Calculated properties

At the r2SCAN+rVV10 shifted to the HSE06 gap level, the barium silver antimonide BaAgSb in I4_1md shows a computed onset above band gap of 0.32 eV, an onset of direct absorption at 10 per μm of 1.61 eV, a direct absorption at 589 nm of 40 per μm and an efficiency of an ideal solar cell 0.5 μm thick by direct absorption of 18.4 %.